{"formula": "Gd2O3", "sg": "Ia-3", "observed": "bulk modulus 188 GPa (C-type cubic, B0' fixed at 4)", "xc": "DFT (r2SCAN)", "gap slope with pressure [meV/GPa]": 8.7, "theoretical gap slope with log volume [eV]": -1.23, "theoretical least direct gap slope with log volume [eV]": -1.61, "log moment slope with log volume": 0.02, "hydrostatic bulk modulus [GPa]": 142}